Computed values

A neutral O vacancy in TiV2O4 (space group Fd-3m) (O-rich) was studied in r2SCAN+U, where its formation energy E_f equals 6.25 eV.
Within r2SCAN+rVV10, neutral v(Ag) in monoclinic Ag1 In1 S1 Se1 (space group Cc) (Ag-rich) is found to have a formation energy E_f of 0.83 eV.
Within r2SCAN+U, a neutral O vacancy in K2FeP2O7 (space group P-421m) (site 4e at 0.36 0.86 0.77, O-rich) is found to have a formation energy E_f of 4.61 eV.
Within r2SCAN, neutral v(Zn) in hexagonal Ge3 Pr2 Zn6 (space group P6̄2m) (site 3g at 0.71 0 0.5, Zn-rich) is found to have a formation energy E_f of 0.50 eV.
Neutral v(O) in orthorhombic Ba3 C1 F7 O3 Sc1 (space group Cmcm) (site 8g at 0.1 0.59 0.25, O-rich) was studied in r2SCAN, where its formation energy E_f equals 4.69 eV.
Neutral v(Zn) in hexagonal Al1 Y1 Zn1 (space group P6₃/mmc) (Zn-rich) was studied in r2SCAN, where its formation energy E_f equals 2.07 eV.
Within r2SCAN+rVV10, a neutral Cu vacancy in CuInTe2 (space group I-42d) (Cu-rich) is found to have a formation energy E_f of 0.13 eV.
Neutral v(Fe) in trirutile iron tellurate (Fe-rich) was studied in r2SCAN+U, where its formation energy E_f equals 9.01 eV.
A neutral Ba vacancy in BaNi2Al9 (space group P6/mmm) (Ba-rich) was studied in r2SCAN, where its formation energy E_f equals 2.02 eV.
Within r2SCAN, neutral v(Al) in B2 cobalt aluminide (space group Pm3̄m) (Al-rich) is found to have a formation energy E_f of 3.71 eV.
Neutral v(O) in triclinic ordered In₀.₂₅Ga₁.₇₅O₃ (space group P1̄) (site 2i at 0.13 0.87 0.13, O-rich) was studied in r2SCAN, where its formation energy E_f equals 4.34 eV.
A neutral As vacancy in Cr2As (space group P4/nmm) (As-rich) was studied in r2SCAN (remark: ends as Cr on As's site beside a vacancy of Cr), where its formation energy E_f equals 2.55 eV.
Within r2SCAN, a neutral Mn vacancy in Zr3Mn2Ga6 (space group Pmmn) (Mn-rich) is found to have a formation energy E_f of 1.60 eV.
A neutral Ni vacancy in Ni3Sn4 (space group C2/m) (site 4i at 0.22 0 0.34, Ni-rich) was studied in r2SCAN, where its formation energy E_f equals 0.76 eV.
Within r2SCAN, neutral v(Y) in CsCl-type YCd (Y-rich) is found to have a formation energy E_f of 2.02 eV.
Within r2SCAN, a neutral S vacancy in Ag2B2SeS3 (space group C2) (site 4c at 0.26 0.22 0.35, S-rich) (remark: ends as Ag on S's site beside a vacancy of Ag) is found to have a formation energy E_f of 2.38 eV.